We ran r2SCAN on a 2D sheet of lead chloroiodide (remark: doubtful: the cell and its end members may not have kept one structure) and found that its mixing energy relative to isostructural PbI₂ and PbCl₂ sheets is 3.807 meV/atom.